Computed values

Compound; Symmetry; Method; ΔE_f [eV per atom]
Ca2TeO5; Pnma; DFT (r2SCAN); -2.30